Relaxed structures from a DFT study of the gas-phase reaction Hf(CH3O)3Cp + SiH(OSiH3)3 → HfH(CH3O)3 + Si(OSiH3)3(cyclo[CHCHCHCHCH]); second reactant: a molecular model of a hydride, surface modeled: silica

They can include metastable forms and fragments. Learned potentials proposed many of the starting structures.

The reactants' complex (8 C, 24 H, 1 Hf, 6 O and 4 Si atoms, singlet), relaxed in ωB97X-D3(BJ):
43
pbc="F F F"
Hf 0.002 -0.578 -0.893
C -0.411 -3.124 1.011
H 0.269 -3.608 0.294
H -1.433 -3.515 0.87
H -0.08 -3.361 2.036
O -0.384 -1.727 0.817
C 1.913 1.842 -1.851
H 2.92 1.465 -2.099
H 1.362 1.997 -2.798
H 2.027 2.825 -1.36
O 1.244 0.95 -1.009
C 1.716 -2.891 -2.419
H 2.732 -2.612 -2.752
H 1.076 -2.973 -3.319
H 1.777 -3.892 -1.955
O 1.215 -1.955 -1.521
C -0.966 -0.488 -3.183
H -0.269 -0.554 -4.02
C -1.592 -1.585 -2.532
H -1.454 -2.638 -2.778
C -2.395 -1.073 -1.485
H -2.985 -1.658 -0.78
C -2.271 0.341 -1.491
H -2.754 1.027 -0.795
C -1.395 0.702 -2.543
H -1.084 1.716 -2.794
Si 2.644 1.242 1.596
H 2.199 -0.169 1.463
H 3.329 1.394 2.905
H 3.6 1.589 0.52
O 1.362 2.275 1.607
Si -0.175 2.184 1.089
H -0.409 2.827 -0.208
O -0.582 0.576 0.975
Si -0.949 -0.568 2.244
H -2.288 -1.223 2.193
H 0.092 -1.251 3.067
H -1.269 0.534 3.228
O -1.132 2.955 2.142
Si -1.266 3.177 3.768
H -2.543 2.602 4.252
H -1.278 4.643 4.013
H -0.119 2.577 4.493
